triclinic Li2Mn2O5 (No. 2) by DFT (r2SCAN) → volume 9.0 Å³/atom
rhombohedral Ca3Gd2Nb5N10 (No. 166) by DFT (r2SCAN) (remark: the magnetic order is undecided) → net moment 0.00 μB/atom
orthorhombic Er3Pt2Ge3 (No. 63), spin-unpolarized by DFT (PBE) → volume 20.2 Å³/atom
hexagonal LuGa3 (No. 194) by DFT (r2SCAN) → net moment 0.00 μB/atom